crystal  system  functional  remark  elastic constant C44 [GPa]  elastic constant C55 [GPa]  elastic constant C66 [GPa]
polar orthorhombic (Pca21) HfO2 with Y on 6.25% of the cation sites and F on 3.12% of the anion sites  stress-free, one quasi-random Hf30Y2O62F2 cell, single domain, axis 1 the long one and 3 along the polarization as counted from fluorite  r2SCAN+rVV10  not checked against measurements  95  94  133
Pca2₁ Hf₀.₅Zr₀.₅O₂ with 6.25% Sn on the cation sites  (001) film at 0% biaxial strain, one quasi-random Hf15Zr15Sn2O64 cell, single domain, axis 1 the long one and 3 along the polarization as counted from fluorite  GGA-PBEsol  not checked against measurements  86  82  124
polar orthorhombic (Pca21) HfO2 with Al on 6.25% of the cation sites, compensating vacancies on 1.56% of the O sites and uncompensated vacancies on 3.12% of the O sites  stress-free, one quasi-random Hf30Al2O61 cell, single domain, axis 1 the long one and 3 along the polarization as counted from fluorite  r²SCAN  not checked against measurements  84  73  112
Pca2₁ Hf₀.₅Zr₀.₅O₂ with 3.12% C on the cation sites  stress-free, one quasi-random Zr16Hf15CO64 cell, single domain, axis 1 the long one and 3 along the polarization as counted from fluorite  LDA  not checked against measurements  83  90  124
polar orthorhombic ZrO₂ (space group Pca2_1) with 3.12% of the cations replaced by Sr and 6.25% by Ta  stress-free, one quasi-random Zr29Ta2SrO64 cell, single domain, axis 1 the long one and 3 along the polarization as counted from fluorite  r²SCAN  not checked against measurements  83  80  117
Hf₀.₅Zr₀.₅O₂ (polar orthorhombic Pca2₁) doped with Ba on 6.25% of the cation sublattice and charge-balanced by vacancies on 3.12% of O sites  (111) film at -2% biaxial strain, one quasi-random Hf15Zr15Ba2O62 cell, single domain, axis 1 the long one and 3 along the polarization as counted from fluorite  r²SCAN  not checked against measurements  84  74  97
ZrO₂ (polar orthorhombic Pca2₁) doped with Al on 6.25% of the cation sublattice and charge-balanced by vacancies on 1.56% of O sites  (001) film at 0% biaxial strain, one quasi-random Zr30Al2O63 cell, single domain, axis 1 the long one and 3 along the polarization as counted from fluorite  r2SCAN+rVV10  not checked against measurements  68  52  92
ZrO₂ (polar orthorhombic Pca2₁) doped with Ca on 3.12% of the cation sublattice and charge-balanced by vacancies on 1.56% of O sites  (111) film at -2% biaxial strain, one quasi-random Zr31CaO63 cell, single domain, axis 1 the long one and 3 along the polarization as counted from fluorite  r2SCAN+rVV10  not checked against measurements  86  87  121
polar Pca2₁ phase of HfO₂ with 12.5 cat.% Y and F on 6.25% of anion sites  stress-free, one quasi-random Hf28Y4O60F4 cell, single domain, axis 1 the long one and 3 along the polarization as counted from fluorite  HSE  not checked against measurements  89  84  120
polar orthorhombic (Pca21) Hf0.5Zr0.5O2 with Mg on 6.25% of the cation sites and compensating vacancies on 3.12% of the O sites  (111) film at +2% biaxial strain, one quasi-random Hf15Zr15Mg2O62 cell, single domain, axis 1 the long one and 3 along the polarization as counted from fluorite  r2SCAN+rVV10  not checked against measurements  70  60  88
polar orthorhombic (Pca21) Hf0.5Zr0.5O2 with Sb on 12.5% of the cation sites and compensating vacancies on 3.12% of the O sites  stress-free, one quasi-random Hf14Zr14Sb4O62 cell, single domain, axis 1 the long one and 3 along the polarization as counted from fluorite  LDA  not checked against measurements  79  67  105
orthorhombic Pca2_1 Hf₀.₅Zr₀.₅O₂ with Al and Ge on 6.25% and 3.12% of the cation sites and compensating V_O on 1.56% of the O sites  stress-free, one quasi-random Zr15Hf14Al2GeO63 cell, single domain, axis 1 the long one and 3 along the polarization as counted from fluorite  r²SCAN  not checked against measurements  72  41  87
HfO₂ (polar orthorhombic Pca2₁) doped with Y on 6.25% of the cation sublattice and charge-balanced by vacancies on 1.56% of O sites  (001) film at -2% biaxial strain, one quasi-random Hf30Y2O63 cell, single domain, axis 1 the long one and 3 along the polarization as counted from fluorite  r²SCAN  not checked against measurements  94  93  138
ZrO₂ (polar orthorhombic Pca2₁) doped with Mg on 3.12% of the cation sublattice and charge-balanced by vacancies on 1.56% of O sites  (001) film at -3% biaxial strain, one quasi-random Zr31MgO63 cell, single domain, axis 1 the long one and 3 along the polarization as counted from fluorite  r2SCAN+rVV10  not checked against measurements  85  96  140
polar orthorhombic (Pca21) ZrO2 with Si on 6.25% of the cation sites, with the dopants filling adjacent cation planes in turn, normal to the polar phase's b axis  stress-free, Zr30Si2O64 cell, single domain, axis 1 the long one and 3 along the polarization as counted from fluorite  r²SCAN  not checked against measurements  66  53  89
Hf₀.₂₅Zr₀.₇₅O₂ (polar orthorhombic Pca2₁) doped with Sr on 3.12% of the cation sublattice and charge-balanced by vacancies on 1.56% of O sites  stress-free, one quasi-random Zr24Hf7SrO63 cell, single domain, axis 1 the long one and 3 along the polarization as counted from fluorite  LDA  not checked against measurements  85  86  119
HfO₂ (polar orthorhombic Pca2₁) doped with Mn on 3.12% of the cation sublattice and charge-balanced by vacancies on 1.56% of O sites  stress-free, one quasi-random Hf31MnO63 cell, single domain, axis 1 the long one and 3 along the polarization as counted from fluorite  GGA-PBEsol  not checked against measurements  84  84  122
HfO₂ (polar orthorhombic Pca2₁) doped with Er on 6.25% of the cation sublattice and charge-balanced by vacancies on 1.56% of O sites  (001) film at 0% biaxial strain, one quasi-random Hf30Er2O63 cell, single domain, axis 1 the long one and 3 along the polarization as counted from fluorite  GGA-PBEsol  not checked against measurements  85  81  119
polar orthorhombic (Pca21) HfO2 with Ti on 18.8% of the cation sites  stress-free, one quasi-random Hf26Ti6O64 cell, single domain, axis 1 the long one and 3 along the polarization as counted from fluorite  GGA-PBEsol  not checked against measurements  81  69  120
polar orthorhombic ZrO₂ (space group Pca2₁)  (011) film at -1% biaxial strain, single domain, axis 1 the long one and 3 along the polarization as counted from fluorite  r²SCAN  not checked against measurements  87  91  129
ZrO₂ (polar orthorhombic Pca2₁) doped with La on 6.25% of the cation sublattice and charge-balanced by vacancies on 1.56% of O sites  (001) film at 0% biaxial strain, one quasi-random Zr30La2O63 cell, single domain, axis 1 the long one and 3 along the polarization as counted from fluorite  r²SCAN  not checked against measurements  80  70  102
Pca2₁ HfO₂ with 6.25% Si on the cation sites  (111) film at 0% biaxial strain, one quasi-random Hf30Si2O64 cell, single domain, axis 1 the long one and 3 along the polarization as counted from fluorite  r2SCAN+rVV10  not checked against measurements  90  51  107
Hf₀.₅Zr₀.₅O₂ (polar orthorhombic Pca2₁) doped with Gd on 6.25% of the cation sublattice and charge-balanced by vacancies on 1.56% of O sites  (001) film at -1% biaxial strain, one quasi-random Hf15Zr15Gd2O63 cell, single domain, axis 1 the long one and 3 along the polarization as counted from fluorite  r2SCAN+rVV10  not checked against measurements  88  87  126
Hf₀.₅Zr₀.₅O₂ (polar orthorhombic Pca2₁) doped with Ga on 6.25% of the cation sublattice and charge-balanced by vacancies on 1.56% of O sites  (111) film at +1% biaxial strain, one quasi-random Hf15Zr15Ga2O63 cell, single domain, axis 1 the long one and 3 along the polarization as counted from fluorite  LDA  not checked against measurements  73  70  108